Computed values

r²SCAN gives orthorhombic Nb3Mn (space group #65) a shear modulus of 67 GPa and a Young's modulus of 176 GPa.
r2SCAN+rVV10 predicts that triclinic HfSe6(P2Se6) (space group #1) has a volume of 29.6 Å³ per atom.
r2SCAN+rVV10 gives monoclinic Tl2Sn2S3(22-1) surface (space group #15) a surface energy of 0.34 J/m².
r²SCAN predicts that tetragonal BaSO4 (space group #82) has an energy of formation of -2.37 eV per atom. In the lab, BaSO4 (barite, Pnma) shows a formation enthalpy of -1465 kJ/mol, or -2.531 eV/atom (298 K).
r2SCAN+U+rVV10 predicts that orthorhombic Na2FeI4 (space group #38) has a net moment per magnetic atom with spins free to turn of 0.00 μB.
r2SCAN+U gives cubic ZrV2O4 (space group #227) a density of 5.06 g/cm³.
r²SCAN gives MnP-type NiSi (space group Pnma) a shear modulus of 92 GPa and a Young's modulus of 236 GPa. Experimentally, NiSi (Pnma) has a Young's modulus of 132 GPa (average in polycrystalline thin film).
r2SCAN+rVV10 gives Ru2P2S (space group Cmc21) a net moment of 0.00 μB per atom.
r2SCAN+rVV10 gives monoclinic GeSbAsSe5 (space group #14) an energy of formation of -0.24 eV per atom.
r²SCAN predicts that orthorhombic Ti4N (space group #64) has a shear modulus of 80.7 GPa and a Young's modulus of 204 GPa.
r2SCAN+U gives trigonal ScAl2Mo3O9 (space group #147) a largest atomic moment of 1.72 μB, a magnetisation of 0.00 T and a lead of parallel spins over the best other order of -346 meV per magnetic atom.
r²SCAN gives SrCa2BiN3 (space group I-42m) an energy of formation of -0.74 eV per atom.
r²SCAN predicts that cubic VW(110) surface (space group #221) has a surface energy of 3.14 J/m².
r²SCAN gives tetragonal PaMn2Ga2 (space group #139) a largest atomic moment of 3.60 μB, a magnetisation of 0.00 T, a size of the spin polarisation at Fermi level of 0.00 % and a lead of parallel spins over the best other order of -101 meV per magnetic atom.
r2SCAN+rVV10 predicts that tetragonal Cu2SnPS4F (space group #82) has an energy of formation of -0.69 eV per atom.
r²SCAN predicts that tetragonal Ba3Ta4O12(001) surface (space group #123) has a surface energy of 1.14 J/m².
r²SCAN gives tetragonal Mn2Au3 (space group #139) a lead of parallel spins over the best other order of -90.3 meV per magnetic atom.
r²SCAN gives monoclinic LaTa5N4 (space group #12) a density of 13.20 g/cm³, an energy above competing phases of 65 meV/atom, a cohesive energy of 7.45 eV/atom and a states at Fermi level of 0.29 per eV per atom.
r²SCAN gives CuIrO3 (space group Fd-3m) an energy of formation of -0.55 eV per atom.
HSE predicts that hexagonal Ba5Ru2O10 (space group #194) has a calculated band gap of 2.34 eV.
r2SCAN+U predicts that monoclinic IrVO3 (space group #6) has a density of 9.08 g/cm³, an energy above competing phases of 73 meV/atom and a states at Fermi level of 0.26 per eV per atom.
r²SCAN gives orthorhombic ZrFe2Co2Si2 (space group #58) a bulk modulus of 172 GPa.
r2SCAN+rVV10 gives triclinic WAl2As4 (space group #1) (remark: the magnetic order is undecided) a net moment of 0.00 μB per atom.
r2SCAN+U predicts that Ba2La4CuPtO10 (space group Cmmm) has a bulk modulus of 124 GPa.